Simulation summary

transition-state theory with Eckart tunneling on PBE0-D3(BJ)//ωB97X-D3(BJ) predicts that AlH(CH3)2 + Si2H6 → AlH(SiH3)(CH3) + SiH3CH3 (silylation, gas phase) (remark: not checked against measurements) has a log10 of the rate constant in cm³ molecule⁻¹ s⁻¹ (100 °C, high-pressure limit) of -31.1, a log10 of the rate constant in cm³ molecule⁻¹ s⁻¹ (200 °C, high-pressure limit) of -27.7, a log10 of the rate constant in cm³ molecule⁻¹ s⁻¹ (300 °C, high-pressure limit) of -25.4 and a log10 of the rate constant in cm³ molecule⁻¹ s⁻¹ (400 °C, high-pressure limit) of -23.8.
transition-state theory with Eckart tunneling on ωB97M-V//ωB97X-D3(BJ) predicts that the gas-phase reaction Si(CH3)3(OCH3) + Si(OCH3)(OSiH3)3 → Si(CH3)3(OSi(OSiH3)3) + CH3OCH3 (second reactant: a molecular model of a methoxy group; surface modeled: silica) (remark: not checked against measurements) has a log10 of the rate constant in cm³ molecule⁻¹ s⁻¹ (100 °C, high-pressure limit) of -59.6, a log10 of the rate constant in cm³ molecule⁻¹ s⁻¹ (200 °C, high-pressure limit) of -50.7, a log10 of the rate constant in cm³ molecule⁻¹ s⁻¹ (300 °C, high-pressure limit) of -44.9 and a log10 of the rate constant in cm³ molecule⁻¹ s⁻¹ (400 °C, high-pressure limit) of -40.7.
transition-state theory with Eckart tunneling on r2SCAN-D4//ωB97X-D3(BJ) predicts that the bimolecular gas-phase exchange SiBr4 + Al(CH3)3 → SiBr3CH3 + Al(CH3)2Br (remark: not checked against measurements) has a log10 of the rate constant in cm³ molecule⁻¹ s⁻¹ (100 °C, high-pressure limit) of -26.1, a log10 of the rate constant in cm³ molecule⁻¹ s⁻¹ (200 °C, high-pressure limit) of -23.8, a log10 of the rate constant in cm³ molecule⁻¹ s⁻¹ (300 °C, high-pressure limit) of -22.2 and a log10 of the rate constant in cm³ molecule⁻¹ s⁻¹ (400 °C, high-pressure limit) of -21.0.
transition-state theory with Eckart tunneling on r2SCAN-D4//ωB97X-D3(BJ) gives the insertion channel of the gas-phase SiCl2 + SiH2Cl2 reaction leading to SiH2ClSiCl3 (remark: the same calculation in ωB97M-V missed its lab check on rates; may be far slower at low pressure) a log10 of the rate constant in cm³ molecule⁻¹ s⁻¹ (100 °C, high-pressure limit) of -18.0, a log10 of the rate constant in cm³ molecule⁻¹ s⁻¹ (200 °C, high-pressure limit) of -17.3, a log10 of the rate constant in cm³ molecule⁻¹ s⁻¹ (300 °C, high-pressure limit) of -16.8 and a log10 of the rate constant in cm³ molecule⁻¹ s⁻¹ (400 °C, high-pressure limit) of -16.4.